Computed values

1. beta-TaON (P21/c), (110) surface: r²SCAN+rVV10 specific surface energy 2.2 J/m2
2. ScNbN₂ (P6₃/mmc), (10-11) surface: PBE specific surface energy 2.5 J/m2
3. TlBaOBr (Pmmn), (111) surface: rev-vdW-DF2 specific surface energy 0.1 J/m2
4. half-Heusler MgPtSb (F-43m), (100) surface: r²SCAN+rVV10 specific surface energy 1.4 J/m2
5. YRhSi₃ (I4mm), (112) surface: r²SCAN specific surface energy 1.3 J/m2
6. LaThN₂ (Pmmn), (010) surface: r²SCAN specific surface energy 0.9 J/m2
7. RhSn4 (P3121), (01-12) surface: r²SCAN specific surface energy 0.7 J/m2
8. Ca₃La₈N₉H₂ (C2/m), (10-3) surface: r²SCAN+rVV10 specific surface energy 0.9 J/m2
9. ThRhGe (Pnma), (010) surface: r²SCAN (remark: perhaps lowered by a distortion) specific surface energy 1.2 J/m2
10. AcPtSb (F-43m), (100) surface, another cut: r²SCAN specific surface energy 0.7 J/m2
11. AgHg (Pmma), (100) surface: r²SCAN specific surface energy 0.6 J/m2
12. Cs₃SrSnCl₇ (I4mm), (110) surface: r²SCAN+rVV10 specific surface energy 0.2 J/m2
13. B2 LuPd, (211) surface: PBE specific surface energy 1.2 J/m2
14. CuXeI (P4/nmm), (102) surface: r²SCAN+D4 specific surface energy 0.1 J/m2
15. ZrW (Pm-3m), (110) surface: PBE specific surface energy 1.9 J/m2
16. La₂IrSn (I4/mmm), (100) surface: r²SCAN+rVV10 specific surface energy 0.2 J/m2
17. ZrMoP (P-62m), (20-21) surface: PBE specific surface energy 2.2 J/m2
18. Cu2O (Pn-3m), (111) surface: r²SCAN+rVV10 specific surface energy 1.0 J/m2
19. La₂IrSi₃ (P6/mmm), (20-21) surface: r²SCAN specific surface energy 1.2 J/m2
20. Pb3Sn (Pm-3m), (221) surface: r²SCAN+rVV10 specific surface energy 0.5 J/m2
21. AcPdGe (P-6m2), (11-20) surface: r²SCAN specific surface energy 1.1 J/m2
22. TiTc₄OsN₂ (P-6m2), (0001) surface: r²SCAN specific surface energy 2.9 J/m2
23. Bi₂Pd₂Pt₇Te₆ (Cm), (001) surface: r²SCAN+rVV10 specific surface energy 0.6 J/m2
24. TaVO₂(PO₄)₂ (P4/n), (001) surface: r²SCAN specific surface energy 0.2 J/m2
25. La₂Sb (I4/mmm), (112) surface: PBE specific surface energy 0.7 J/m2
26. CaScRh₂ (Fm-3m), (111) surface: PBE specific surface energy 1.4 J/m2
27. Ba₂PtAg (Fm-3m), (111) surface: r²SCAN specific surface energy 0.5 J/m2
28. zirconium nitride fluoride (ZrNF) (R-3m), (0001) surface: r²SCAN+rVV10 specific surface energy 0.2 J/m2
29. ordered Hf₀.₅Zr₀.₅ (Pmma), (100) surface: r²SCAN+rVV10 specific surface energy 2.1 J/m2
30. KLa₅In₂N₂ (Pmma), (001) surface, another cut: PBE specific surface energy 0.4 J/m2
31. Th2As3Se (P4/nmm), (112) surface: r²SCAN specific surface energy 0.8 J/m2
32. IrPtSi (Pnma), (212) surface: r²SCAN specific surface energy 2.2 J/m2